First-principles data

Calculations on a neutral W-on-V antisite in VW2N3 [R32] (24-atom cell, from the pure elements) with RPBE (remark: doubtful: it includes the strain energy of another functional's geometry) yield a formation energy of 3.3 eV.